When Ni3S8Ta2 (100) (Pbam) (S-terminated, with Ni, S, S, Ta and S beneath) is calculated with r2SCAN, the lowest empty surface level below the bottom of the conduction band is 0.12 eV and the isotropic part of the surface stress tensor (positive for tension) is 0.0 N/m. When chalcopyrite-type P2SiZn (101) (terminated by a half-occupied layer of P, with Zn beneath) is calculated with r2SCAN, the lowest empty surface level below the bottom of the conduction band is 0.32 eV and the isotropic part of the surface stress tensor (positive for tension) is 2.8 N/m. We ran r2SCAN+rVV10 on the (010) surface of C10H8Br4CdN2 (P21/c) (ending in H over Br, C (out of CN), half a plane of C, H, half a plane of C, half a plane of C, H, half a plane of C, N (out of CN), H and Br) and found that its lowest empty surface level below the bottom of the conduction band is 0.45 eV and its isotropic part of the surface stress tensor (positive for tension) is 0.0 N/m. When Bi2MnNiO6 (001) (P2_1/c) (BiO-terminated, with O beneath) is calculated with r2SCAN+U, the lowest empty surface level below the bottom of the conduction band is 0.26 eV and the isotropic part of the surface stress tensor (positive for tension) is 2.0 N/m.